## TaHf2N3 (space group P-6m2)
DFT (PBEsol) results
crystal density: 14.22 g cm⁻³
⟨dNN⟩: 2.239 Å
unit cell dimension a: 3.008 Å
unit-cell parameter c: 8.643 Å
average Hf-site bond length (6 nearest neighbors): 2.276 Å

## WMoO6 (space group P4/nmm), +0.5% biaxial strain in the (110) plane
DFT (PBEsol) results
energy relative to the unstrained structure: 0.763 meV/atom
mean biaxial stress (tension positive): 1.851 GPa

## Cd2TiSiO6 (space group P4/mmm)
SevenNet-l3i5 (machine-learned potential) results
formation energy per atom: -1.96 eV per atom

## PtPb3Se2Te2 (space group Pm)
r2SCAN meta-GGA results
volume: 30.7 Å³/atom